negatively charged NV center in diamond at a strain of (−0.4%, −0.4%, 0%) / r²SCAN with broken-symmetry determinants / zero-spin state above the triplet 0.29 eV
neutral OV center in 3C-SiC with Sn at the cap site under (+0.1, +0.1, +2)% strain / r²SCAN with broken-symmetry determinants / zero-spin state above the triplet 0.18 eV
3C-SiC:VV⁰ (back atom: Ge) at ε = (−2, +2, −2)% / r²SCAN energies of spin-polarised determinants / zero-spin state above the triplet 0.16 eV